DFT results

PBE predicts that a sheet of CdZnCl4 has an ionization potential (IP) of 7.93 eV.

rSCAN gives a two-dimensional structure of GaIn<sub>5</sub>Te<sub>6</sub> an ionization potential (IP) of 5.63 eV.

r2SCAN+D3(BJ)-ATM predicts that the (010) face of monoclinic Cu<sub>2</sub>GeSe<sub>3</sub> [Cc] (11.9 Å film) has an ionization potential (IP) of 4.90 eV.

HSE06 gives the (100) face of tetragonal BaHCl [P4/nmm] (4.4 Å film) an ionization potential (IP) of 6.43 eV.

LAK gives the (110) face of AlAs (16.2 Å film) an ionization potential (IP) of 5.68 eV. As measured, AlAs (F-43m) has an ionisation energy of 6 eV.

PBEsol predicts that a two-dimensional structure of monoclinic W<sub>2</sub>S<sub>3</sub>Se [Cm] (2 layers) (remark: doubtful) has an ionization potential (IP) of 5.42 eV.

r2SCAN predicts that the (010) face of monoclinic GaAlAs<sub>2</sub> [Cm] (6.0 Å film) has an ionization potential (IP) of 5.62 eV.

HSE06 predicts that a sheet of SiP has an ionization potential (IP) of 6.14 eV.

r2SCAN+D4 predicts that a (11-20) slab of B<sub>2</sub>NP (about 7 Å thick (on the ordered crystal's own axes), with Sb for the outermost P) has an ionization potential (IP) of 4.62 eV.

HSE06@PBE predicts that the (100) face of orthorhombic AlGa<sub>2</sub>As<sub>3</sub> [Imm2] (6.0 Å film) has an ionization potential (IP) of 5.55 eV.

PBEsol predicts that Se at the S position (next to 1 Mo and 2 W) in a sheet of MoWS<sub>4</sub> (1 in 24) (remark: doubtful) has an ionization potential (IP) of 5.79 eV.

TPSS gives a two-dimensional structure of rhombohedral BiSbSe<sub>2</sub>Te [R3m] (2 layers) an ionization potential (IP) of 5.36 eV.